First-principles data

isolated Cu adatom at an Si-alloyed close-packed step edge on Cu(100) (Si in alternate edge sites) | transition-state theory on PBEsol with r2SCAN+rVV10's prefactor (remark: the same calculation in r2SCAN+rVV10 missed its lab check on barriers; the added element's arrangement is assumed) | jump rate per path over the step edge to the lower terrace at 25 °C 29 s⁻¹ | jump rate per path over the step edge to the lower terrace at 100 °C 5100 s⁻¹ | jump rate per path over the step edge to the lower terrace at 250 °C 1.8e+06 s⁻¹ | jump rate per path over the step edge to the lower terrace at 400 °C 4.7e+07 s⁻¹
B2H6 adsorbed on amorphous Al2O3 with 7.2 OH per nm², coverage 0.90 per nm², intact | r2SCAN+rVV10 (remark: one small patch, and a learned potential made the glass; the surface is metastable, as it has a lower form; at best metastable, as a reacted form is lower in r2SCAN+rVV10) | q_ads (Bader, net) -0.02 e | VL shift upon adsorption 0.11 eV
gaseous TeO2Cl, name: chlorodioxotellurium | CCSD(T)//ωB97X-D3(BJ) (remark: not checked against measurements) | vertical IE 10.87 eV | IP_ad (cation rearranges during geometry optimization) 9.32 eV | vertical EA 4.26 eV | anion VDE 4.67 eV
gas-phase ion-pair formation e⁻ + MoEt → Mo⁺ + C2H5⁻ + e⁻ | CCSD(T)//ωB97X-D3(BJ) (remark: not checked against measurements) | 0 K thermochemical threshold energy 9.16 eV
perovskite-phase LaAlO3, (001) film at -2% biaxial strain, space group I4/mcm, pseudocubic axes a ≤ b, single domain at 0 K and fixed strain | r2SCAN+rVV10 with PBEsol's Born charges and ε∞ (remark: not checked against measurements) | average static dielectric constant 23.8 | out-of-plane static κ 28.4 | εs along a 21.5 | zero-frequency dielectric constant for E ∥ b 21.5 | total (ionic + electronic) dielectric constant in the c direction 28.4
gas-phase reaction Al(CH3)3 + HOSiH2OSiH2OH → Al(OSiH2OSiH2OH)(CH3)2 + CH4, second reactant: a molecular model of a pair of neighbouring silanols; surface modeled: silica | PBE0-D3(BJ)//ωB97X-D3(BJ) (remark: not checked against measurements; the new group bends back onto the metal, which a surface may not allow) | ΔHr(T = 298 K) -222.2 kJ/mol
amorphous Ga-Zn-O with Ga:Zn = 5:1, Ga atom (bonded to 4 O; 2.98 Å from the defect) at an O vacancy (charge 0; the missing O was bonded to 2 Ga and 1 Zn; nearest metals Ga at 1.6 Å, Ga at 1.8 Å, Zn at 2.5 Å, Ga at 3.0 Å and Ga at 3.3 Å) | HSE06 on r2SCAN geometries (remark: such values missed their lab check; a learned potential made the glass; the sign means little, as η is near 1) | ⁷¹Ga NMR quadrupolar coupling parameter C_Q -16.0 MHz
4H-SiC (P63mc), Ti-on-C substitution, on the 2b site with 4 Si neighbours at a mean 1.88 Å, in the growth that favours it most, with chemical potentials relative to the elements of -1.56 eV for Ti and -0.54 eV for C | r2SCAN with HSE06 band edges (remark: not converged with the cell's size; an unsure finite-size correction; not checked against measurements) | formation energy at the VBM for charge state +3 4.29 eV
CdTe (F-43m), coherent twin boundary on (111), a rotation twin, repeated every 34 Å | HSE06 on r2SCAN geometries (remark: not checked against measurements; a shift away from the gap comes only from the repetition) | calculated bandgap narrowing -0.004 eV | valence band maximum relative to that of the perfect crystal 0.001 eV | E_CBM − E_CBM(perfect crystal) 0.005 eV
ZrSiO4 (I41/amd), missing Zr atom, charge +1, spin 1/2, about C1 symmetry, nucleus: O with 1 Si at 1.63 Å and 2 Zr at 2.11 to 2.32 Å, 2.77 Å from the atom with the most spin | HSE06 (remark: the state is in doubt) | principal component of A(¹⁷O) with the smallest absolute value -0.45 MHz | principal component of A(¹⁷O) with the second-largest magnitude -0.58 MHz | principal component of A(¹⁷O) with the largest absolute value -16.1 MHz | core correction A1c to the ¹⁷O Fermi-contact hyperfine coupling 4.04 MHz
the aqueous cleavage of the Si-N bond of SiF2-NH in the ring SiF2NH(SiH2NH)2 (a cluster model of silicon nitride) by HF with H3O⁺, 3 further explicit waters, etchant at 1 mol/L, its parts already together, associative path | r2SCAN-D4/SMD//B3LYP-D4 (remark: this method missed its lab check; rough, as its top isn't a saddle; ωB97M-V's Si-N barriers are far below those from measured etch rates) | Gibbs free energy barrier at 25 °C (largest rise from the reactants or any preceding minimum) 31.5 kJ/mol | log10 of the Eyring rate constant per bond (s⁻¹) at 25 °C and 1 M preassociated etchant 7.3
β-ZrF4(-111), reaction Zr* + F* + HCOOH(g) → Zr(HCOO)* + HF(g) at a top Zr atom (originally bonded to 6 F), 1.80 nm² cell | rev-vdW-DF2//r2SCAN+rVV10 (remark: not checked against measurements) | ΔE of ligand uptake 0.20 eV